DFT results

- RuN2 (ruthenium dinitride) [Pnnm]: r2SCAN+rVV10 calculated band gap 0.0 eV
- B7As2Sb5 [R3m]: MACE-MPA-0+D3(BJ) (machine-learned potential) lowest optical phonon at the zone centre (negative if imaginary) 43.44 cm⁻¹